First-principles data

[SevenNet-l3i5 (machine-learned potential)] MgZnSe₂ [R-3m, no. 166] (remark: without LO-TO splitting): ω_max(Γ) = 232 cm⁻¹
[HSE] InScN₂ [I-42d, no. 122], using the InGaN₂ cell parameters: calculated E_gap = 3.4 eV